DFT results

formula  system  functional  remark  result
methylated a-SiO₂ slab modeling SiOCH, bearing 2.8 Si-CH₃ groups and 1.4 OH groups per nm²  reaction O-H* + Ru(EtCp)2 → O-Ru(EtCp)* + EtCpH (Ru(EtCp)2 = bis(ethylcyclopentadienyl)ruthenium), lateral cell area: 1.45 nm²  optB88-vdW//r2SCAN+rVV10  r2SCAN+rVV10 missed its lab check on barriers; a higher saddle may lie on the way; one patch of a glass that a learned potential made; the slab may have a lower form  activation barrier from the adsorbed state 1.91 eV; energy of the transition state with respect to the separated reactants 0.81 eV
Si(111):Br  reaction H(g) + Br* → HBr(g) (abstraction by a radical) at a surface Si atom, 1.15 nm² slab cell  RPBE//r2SCAN+rVV10  r2SCAN+rVV10 missed its lab check on barriers; a structure isn't fully relaxed; its electronic state is in doubt  activation energy from the adsorbed state -0.04 eV; E_TS − E(separated reactants) -0.38 eV; E_a,rev (from adsorbed products) 0.44 eV